Formula & Symmetry & System & Method & Remark & Result \\
\hline
beta-Si3N4 & - & neutral N vacancy defect (site 1 of 2), 42-atom cell, Si-rich & optB88-vdW & doubtful: it includes the strain energy of another functional's geometry & E_f 3.72 eV \\
trigonal HgZn2SeTe2 & P3m1 & - & Stillinger-Weber (force field) & without LO-TO splitting & maximum zone-center phonon frequency (no LO-TO splitting) 303 cm⁻¹ \\
orthorhombic MgCdHg2Te4 (magnesium cadmium mercury telluride) & Pmm2 & - & PET-MAD-S 1.6 (machine-learned potential) & - & cell volume per atom 35.0 Å3/atom \\
trigonal CO2 & P3_221 & (0001)-oriented surface, 6.1 Å film & GGA-PBE & doubtful: it includes the strain energy of another functional's geometry & γ_surf -1.15 J/m² \\